DFT results

a free-standing (001) film of 6 cation layers cut from polar orthorhombic (Pca21) Hf0.5Zr0.5O2, polar axis c, Hf and Zr in alternate planes, with 2 HF taken up on each face per 26 Å² cell, faces named by its polarization as cut
functional: one-shot HSE06 on r2SCAN+rVV10 orbitals and geometries
remark: not checked against measurements; the film left that phase as it relaxed, and what it became depends on the search; rough, as the bare film leaves this phase
energy change from the bare film (per HF taken up, negative if favorable): -2.067 eV

isolated slab with 8 metal-atom layers built from bulk ferroelectric Pca21 HfO₂ in the (011) orientation, polar axis along c, 1 O per surface replaced by 2 Cl each, per 37 Å² cell
functional: PBEsol on r2SCAN+rVV10 geometries
remark: not checked against measurements; includes the effect of the field from its faces' net charge; it may have no barrier to the lower form; rough, as the bare film leaves this phase; only metastable
energy change from the bare film (per O replaced by 2 Cl, taking up HCl and giving off H2O, negative if favorable): -1.300 eV

a free-standing (101) film of 12 cation layers cut from polar orthorhombic (Pca21) ZrO2, polar axis c, with 3 H2O taken up on each face and 1 × (H⁺ taken off on the positive face and H⁺ added on the negative face) per 37 Å² cell
functional: one-shot HSE06 on r2SCAN+rVV10 orbitals and geometries
remark: not checked against measurements; rough, as the bare film leaves this phase
energy change from the bare film (per cell, taking up H2O, negative if favorable): -8.104 eV